Computed values

Ca-Mo co-doped m-ZrO$_2$ (P21/c), 6.25 cat% Ca and 6.25 cat% Mo, stress-free, one quasi-random Zr28Ca2Mo2O64 cell
functional: r²SCAN+rVV10
angle between the a and c axes of the monoclinic cell (β): 99.0 °
crystal volume per cation-sublattice site: 35.01 Å^3

monoclinic (P21/c) Hf$_{0.5}$Zr$_{0.5}$O$_2$ where Al occupies 3.12% of the cation sites and H occupies 1.56% of the anion sites, stress-free, one quasi-random Zr16Hf15AlO63H cell
functional: r²SCAN+rVV10
angle between the a and c axes of the monoclinic cell (β): 99.3 °
crystal volume per cation-sublattice site: 34.60 Å^3

monoclinic (P21/c) ZrO2 with Ge on 6.25% of the cation sites and Ti on 6.25% of the cation sites, stress-free, one quasi-random Zr28Ge2Ti2O64 cell
functional: r²SCAN+rVV10
angle between the a and c axes of the monoclinic cell (β): 98.6 °
crystal volume per cation-sublattice site: 34.58 Å^3

Ge-Sn co-doped m-ZrO$_2$ (P21/c), 6.25 cat% Ge and 6.25 cat% Sn, stress-free, one quasi-random Zr28Ge2Sn2O64 cell
functional: r²SCAN+rVV10
angle between the a and c axes of the monoclinic cell (β): 98.4 °
crystal volume per cation-sublattice site: 34.92 Å^3

monoclinic (P21/c) HfO2 with La on 9.38% of the cation sites and V on 9.38% of the cation sites, stress-free, one quasi-random Hf26La3V3O64 cell
functional: r²SCAN+rVV10
angle between the a and c axes of the monoclinic cell (β): 97.5 °
crystal volume per cation-sublattice site: 35.16 Å^3

monoclinic (P21/c) ZrO2 with Ca on 6.25% of the cation sites and Nb on 12.5% of the cation sites, stress-free, one quasi-random Zr26Nb4Ca2O64 cell
functional: r²SCAN+rVV10
angle between the a and c axes of the monoclinic cell (β): 99.1 °
crystal volume per cation-sublattice site: 34.87 Å^3